Simulation summary

1. H-passivated Si(001)-(2×1) with nonrebonded SB step edges, reaction GeH2(g) + H* → GeH3* (insertion in a surface bond) at a surface Si atom at a step's edge, 4.73 nm² surface cell: transition-state theory on RPBE//r²SCAN+rVV10 (remark: not checked against measurements) log10 of the rate of crossing the barrier in s⁻¹ (from the gas at 1 Torr, per free site, 400 °C) 1.2, log10 of the rate of crossing the barrier in s⁻¹ (from the gas at 1 Torr, per free site, 600 °C) 1.4, log10 of the rate of crossing the barrier in s⁻¹ (from the gas at 1 Torr, per free site, 800 °C) 1.7, log10 of the rate of crossing the barrier in s⁻¹ (from the gas at 1 Torr, per free site, 1000 °C) 1.8, log10 of the rate constant of crossing the barrier in s⁻¹ (from the adsorbed state, 400 °C) 10.1
2. hydroxylated α-cristobalite SiO2(101) with 4.9 single silanols per nm², reaction O-SiMe3* + NH3 → O-H* + SiMe3(NH2) (inhibitor's displacement; following O-H* + SiMe3(NMe2) → O-SiMe3* + HNMe2; the grafted Si is bonded to one O of the surface), 1.63 nm² surface cell: transition-state theory on ωB97M-V//r²SCAN+rVV10 with a CCSD(T) cluster correction (remark: not checked against measurements; a higher saddle may lie on the way) log10 of the rate of crossing the barrier in s⁻¹ (from the gas at 1 Torr, per free site, 100 °C) -15.1, log10 of the rate of crossing the barrier in s⁻¹ (from the gas at 1 Torr, per free site, 200 °C) -11.6, log10 of the rate of crossing the barrier in s⁻¹ (from the gas at 1 Torr, per free site, 300 °C) -9.3, log10 of the rate of crossing the barrier in s⁻¹ (from the gas at 1 Torr, per free site, 400 °C) -7.7, log10 of the rate constant of crossing the barrier in s⁻¹ (from the adsorbed state, 100 °C) -12.4, log10 of the rate constant of crossing the barrier in s⁻¹ (from the adsorbed state, 200 °C) -7.3